We ran hybrid DFT (HSE06) on a C substitutional on Pb in rocksalt PbS (remark: this charge state isn't settled) and found that its nearest-neighbour distance d_NN of C (neighbour: S), charge +2 is 1.70 Å and its Δr(C) from the lattice site, q = +2 is 1.43 Å.